First-principles data

At the B2GP-PLYP-D3(BJ)//ωB97X-D3(BJ) level, the gas-phase dissociative electron attachment e⁻ + Co(CO)(NO)(PMe3) → Co(CO)(NO)⁻ + PMe3 (remark: not checked against measurements) shows a thermodynamic energy threshold E_thr at 0 K of 0.45 eV. At the PBE0-D3(BJ)//ωB97X-D3(BJ) level, the gas-phase dissociative ionization e⁻ + NbF5(NHMe2) → NbF4(NHMe2)⁺ + F + 2 e⁻ (remark: not checked against measurements) shows a thermodynamic energy threshold E_thr at 0 K of 12.20 eV. At the ωB97M-V//ωB97X-D3(BJ) level, the gas-phase dissociative ionization e⁻ + Sn(OH)(iPr-amd) → Sn(iPr-amd) + OH⁺ + 2 e⁻ (iPr-amd: N,N'-diisopropylacetamidinato) (remark: not checked against measurements) shows a thermodynamic energy threshold E_thr at 0 K of 16.91 eV. At the B2GP-PLYP-D3(BJ)//ωB97X-D3(BJ) level, the gas-phase ion-pair formation e⁻ + Cu(OH)(iPr-amd) → Cu(iPr-amd)⁺ + OH⁻ + e⁻ (iPr-amd: N,N'-diisopropylacetamidinato) (remark: not checked against measurements) shows a thermodynamic energy threshold E_thr at 0 K of 7.67 eV. According to r²SCAN-D4//ωB97X-D3(BJ), the gas-phase ion-pair formation e⁻ + P(NEt2)2(OH) → P(NEt2)2⁺ + OH⁻ + e⁻ (remark: not checked against measurements) has a thermodynamic energy threshold E_thr at 0 K of 7.62 eV. At the CCSD(T)//ωB97X-D3(BJ) level, the gas-phase dissociative electron attachment e⁻ + VCl3(NMe2) → VCl2(NMe2)⁻ + Cl (remark: not checked against measurements; some of this molecule's thresholds have a large triples correction; spin-contaminated) shows a thermodynamic energy threshold E_thr at 0 K of 1.78 eV. According to r²SCAN-D4//ωB97X-D3(BJ), neutral loss of CO on electron ionization of gaseous Co(CF3)(CO)4 (products: Co(CF3)(CO)3⁺ + CO + 2 e⁻) (remark: not checked against measurements; the double hybrid and the other functionals disagree) has a thermodynamic energy threshold E_thr at 0 K of 9.97 eV. At the PBE0-D3(BJ)//ωB97X-D3(BJ) level, the gas-phase ion-pair formation e⁻ + LaCl2(NMe2) → LaCl2⁻ + NMe2⁺ (rearranged) + e⁻ (remark: not checked against measurements) shows a thermodynamic energy threshold E_thr at 0 K of 8.37 eV. According to CCSD(T)//ωB97X-D3(BJ), electron-impact cracking of FeCl(CO)3 gas to Fe(CO)3⁺ + Cl + 2e⁻ (remark: not checked against measurements; some of this molecule's thresholds have a large triples correction; a ground state's spin is unsure) has a thermodynamic energy threshold E_thr at 0 K of 10.76 eV. At the r²SCAN-D4//ωB97X-D3(BJ) level, neutral loss of SiH3 on electron ionization of gaseous Mn(SiH3)(CO)4 (products: Mn(CO)4⁺ + SiH3 + 2 e⁻) (remark: not checked against measurements; a ground state's spin is unsure) shows a thermodynamic energy threshold E_thr at 0 K of 10.35 eV. At the CCSD(T)//ωB97X-D3(BJ) level, the gas-phase reaction e + HfF4(PH3) → PH3⁺ + HfF4 + 2e (remark: not checked against measurements) shows a thermodynamic energy threshold E_thr at 0 K of 10.22 eV. At the CCSD(T)//ωB97X-D3(BJ) level, the gas-phase dissociative electron attachment e⁻ + Al(MeCp)Me2 → AlMe2 + MeCp⁻ (remark: not checked against measurements) shows a thermodynamic energy threshold E_thr at 0 K of 1.73 eV.